Calculated properties

intermetallic Y6PdBi2 (P-62m, #189), (10-10)-oriented surface, film 14.5 angstroms in thickness; HSE12s (remark: doubtful: it includes the strain energy of another functional's geometry); surface energy 0.80 J m⁻²
intermetallic Sc3IrGa2Al3 (P-62m, #189), (10-10)-oriented surface, film 5.7 angstroms in thickness; PET-OMat-S (machine-learned potential); surface energy 1.43 J m⁻²
YFeB (P4/nmm), (100) surface, 3.5 Å film; SevenNet-l3i5 (machine-learned potential); surface energy 1.55 J m⁻²
β-Co2As2O7, (110)-oriented surface, film 14.9 angstroms in thickness; HSE06; surface energy 0.34 J m⁻²
TlCuZrSe3 (thallium copper zirconium selenide) (Cmcm, #63), (110)-oriented surface, film 3.7 angstroms in thickness; r2SCAN+rVV10+SOC (remark: doubtful: it includes the strain energy of another functional's geometry); surface energy 0.85 J m⁻²
Sc5SbTe4 (I4/m, #87), (100)-oriented surface, film 9.2 angstroms in thickness; r2SCAN+rVV10 (remark: doubtful: it includes the strain energy of another functional's geometry); surface energy 0.77 J m⁻²
NaFeO6I (P312, #149), (11-20)-oriented surface, film 10.0 angstroms in thickness; PBEsol; surface energy 1.06 J m⁻²
Ag2ZnF5 (silver zinc fluoride) (Cmcm, #63), (001)-oriented surface, film 10.6 angstroms in thickness; r2SCAN+D3(BJ); surface energy 0.29 J m⁻²
Y3CBi (P4/mbm, #127), (101)-oriented surface, film 7.9 angstroms in thickness; SG4 (remark: doubtful: it includes the strain energy of another functional's geometry); surface energy 1.28 J m⁻²
intermetallic TiRhCoZn (F-43m, #216), (110)-oriented surface, film 6.2 angstroms in thickness; PBEsol; surface energy 2.31 J m⁻²
FrRuF6 (francium ruthenium fluoride) (R-3m, #166), (11-20)-oriented surface, film 12.2 angstroms in thickness; HISS (remark: doubtful: it includes the strain energy of another functional's geometry); surface energy 0.07 J m⁻²
Pd8CuSi2 (palladium copper silicide) (Immm, #71), (001)-oriented surface, film 17.1 angstroms in thickness; r2SCAN; surface energy 1.53 J m⁻²